Computed values

When ordered Sn0.5Si0.5Ge4C [Cm] is calculated with AM05 (remark: doubtful: the cell and its end members may not have kept one structure), the energy of mixing from SnGe4C and SiGe4C in the Cm structure is -58.51 meV/atom.